{"formula": "amorphous Ga-Zn oxide (Ga:Zn = 1:5)", "case": "O atom (neighbours Zn at 1.98 Å (which has 4 O), Zn at 2.04 Å (3 O), Zn at 2.06 Å (4 O), Zn at 2.09 Å (4 O); 3.1 Å from the defect) at an O vacancy holding one H (charge 0; as H on metal; the missing O was bonded to 2 Ga and 1 Zn; nearest metals Ga at 1.9 Å, Ga at 2.0 Å, Ga at 2.5 Å, Zn at 2.5 Å and Zn at 3.1 Å)", "xc": "LAK on r²SCAN geometries", "remark": "a learned potential made the glass; this form is never the stable one in HSE06", "s-like net spin within the atom's PAW radius [electrons]": 0.011, "α minus β p-electron population in the atom's PAW sphere [electrons]": 0.135}